- a free-standing (-111) film of 6 cation layers cut from monoclinic (P21/c) Hf0.5Zr0.5O2, Hf and Zr in alternate planes, bare, doped with 1 Ta for Hf and 1 N for O per 44 Å² cell, dopants in the outermost cation layer: PBEsol on r2SCAN+rVV10 geometries (remark: the same calculation in r2SCAN+rVV10 missed its lab check) E_seg, energy with the dopant at the segregated site minus that with it at the film center -0.419 eV per Ta